When the gas-phase dissociative ionization e⁻ + SiCl2(OtBu) → SiCl2 + OtBu⁺ (rearranged) + 2 e⁻ is calculated with CCSD(T)//ωB97X-D3(BJ) (remark: not checked against measurements), the thermochemical threshold E_th(0 K) is 9.09 eV.